crystal & symmetry & system & functional & remark & result \\
\hline
Co$_4$Pd & P-3m1 & - & MEAM (force field) & - & elastic constant C44 89.77 GPa; Poisson's ratio (Hill average) 0.315; longitudinal speed of sound in a polycrystal 5.992 km/s; transverse speed of sound in a polycrystal 3.114 km/s; elastic Debye temperature 454.0 K \\
Ag$_4$BC$_{23}$F$_{20}$ & Imm2 & - & B3PW91 & - & calculated widest gap near the Fermi level 2.335 eV; calculated gap between filled and empty levels 1.634 eV; largest spin moment on one atom 0.190 μB \\
AlBaMgPt$_2$ & I-4m2 & (100)-oriented surface, 8.6 Å slab & r²SCAN & doubtful & density of states within about 0.2 eV of the Fermi level 0.461 states/eV per atom \\
BGa$_3$N$_3$P & P3m1 & - & PBEsol & - & volume 11.5 Å³ per atom \\
SSb$_2$SeTe$_2$ & P-1 & - & r²SCAN & doubtful: this method may have relaxed the cell to another structure than the given one & mean electron effective mass 0.31 electron masses \\
Ag$_2$MgMnO$_4$ & P2/m & neutral vacancy on the Ag sublattice (V$_{Ag}$) (site 1 of 2), simulation box of 32 atoms & SCAN0 & - & calculated gap between filled and empty levels 0.000 eV; net spin moment of the cell 11 μB; largest spin moment on one atom 3.010 μB \\
SrCaAu2Zn2 & P-3m1 & (11-20) surface, 4.5 Å film & PBEsol & - & work function 3.22 eV \\
C$_2$Mo$_5$N$_6$Ta$_6$V & P4mm & pair in the middle configuration & PBEsol & - & density of states within about 0.4 eV of the Fermi level 0.454 states/eV per atom; interaction energy of the pair (negative for attraction) -0.104 eV \\
CaYPd4Al2 & P-6m2 & (11-20) surface, 10.8 Å film & r²SCAN & - & work function 3.80 eV \\
strontium yttrate & Fd-3m & - & PBEsol & - & mean electronic relative permittivity 3.799; long-wavelength refractive index (mean over directions) 1.949; birefringence (extraordinary less ordinary index) 0.000 \\
CrMgPd$_6$ & Pmmm & Cu-for-Cr substitution (Cu$_{Cr}$), sublattice concentration 1/4 & r²SCAN & - & substitution energy 0.52 eV \\
Al$_4$CoGd$_2$Ge$_2$ & I4/mmm & (100)-oriented surface, 4.1 Å slab & PBEsol & - & net magnetic moment 1.65 μB per atom \\
cubic gallium mononitride & - & Li-for-Ga substitution (Li$_{Ga}$), sublattice concentration 1/16 & HSE06 & doubtful & net spin moment of the cell 0.250 μB; largest spin moment on one atom 0.040 μB \\
Fe$_2$Hf$_3$Ni & P4/mmm & - & r2SCAN-L & - & density of states within about 0.4 eV of the Fermi level 0.749 states/eV per atom \\
Sn2Ge3Si7 & Pm & neutral Si vacancy (site 1 of 7), 24-atom cell, from the pure elements & PBEsol & doubtful & formation energy 1.73 eV \\
Al$_2$InTi$_3$ & P4/mmm & (110)-oriented surface, 8.1 Å slab & HSE06 & doubtful: it includes the strain energy of another functional's geometry & surface energy 1.72 J/m² \\
Co$_3$Ir$_2$Rh & P3m1 & (11-20)-oriented surface, 6.6 Å slab & vdW-DF-C09 & doubtful: it includes the strain energy of another functional's geometry & surface energy 3.27 J/m² \\
CdHgMg$_2$Se$_4$ & Cm & - & PET-OMat-S (machine-learned potential) & - & volume 28.6 Å³ per atom \\
CrSi2-type tantalum digermanide & - & (11-20)-oriented surface, 4.1 Å slab & HSE06 & doubtful: it includes the strain energy of another functional's geometry & surface energy 1.54 J/m² \\
cubic perovskite rubidium magnesium trichloride & - & Sb-for-Mg substitution (Sb$_{Mg}$), sublattice concentration 1/7 & HSE06 & - & net spin moment of the cell 1 μB \\
Pd$_3$S$_2$ & R32 & (10-11)-oriented surface, 13.1 Å slab & PBEsol & - & density of states within about 0.2 eV of the Fermi level 0.406 states/eV per atom \\
NaCaCrH6 & F-43m & neutral Cr vacancy, 36-atom cell, from the pure elements & PBEsol & - & formation energy 1.66 eV \\
Ag$_2$AuS$_4$V & I-42m & (100)-oriented surface, 5.5 Å slab & MACE-MPA-0 (machine-learned potential) & - & surface energy 0.15 J/m² \\
In$_3$Mg$_3$PdRh$_2$ & P-62m & Cu-for-Rh substitution (Cu$_{Rh}$), sublattice concentration 1/6 & HSE06 & - & substitution energy 1.29 eV \\
GaMgSc & F-43m & - & MACE-MPA-0 (machine-learned potential) & - & volume 22.8 Å³ per atom \\
Br$_2$ClIPdRb$_2$ & Amm2 & - & HSE06 & - & calculated band gap 2.40 eV \\
Au$_4$In$_3$Sb$_3$ & P3m1 & - & PBEsol & - & density of states within about 0.4 eV of the Fermi level 0.356 states/eV per atom \\
Ba$_2$GeIrPt & P4/nmm & - & r²SCAN & - & density of states within about 0.4 eV of the Fermi level 0.380 states/eV per atom \\
BiGeTe$_3$ & P2$_1$/m & free-standing 2D crystal, layer count 1 & r2SCAN+rVV10 & - & cleavage energy 0.38 J/m² \\
ZrGe3S2Se6 & P1 & - & LDA (VWN) & doubtful: it includes the strain energy of another functional's geometry & energy of mixing from Zr2SSe3 and Ge2SSe3 in the P-1 structure 57.10 meV/atom \\
Cs2Rh2NiS4 & Fmmm & (110) surface, 5.1 Å film & LDA & - & calculated band gap 0.00 eV \\
Ag$_3$GaPd$_4$ & I4/mmm & (100)-oriented surface, 8.3 Å slab & PBEsol & - & density of states within about 0.2 eV of the Fermi level 0.307 states/eV per atom \\